Computed values

formula, space group, case, functional, remark, isotropic ¹⁷⁷Hf hyperfine coupling a [MHz], axial ¹⁷⁷Hf hyperfine coupling b (A∥ = a + 2b) [MHz]
HfO2, Pca21, "La on Hf's site next to Zr on Hf's site, charge 0, spin 1/2, about C1 symmetry, nucleus: Hf with 7 O at 2.01 to 2.32 Å, 2.09 Å from the atom with the most spin", HSE06, "a lower, rearranged state exists; the electron may be partly the host's own; the isotropic part lacks core polarization", -24.4, -1.04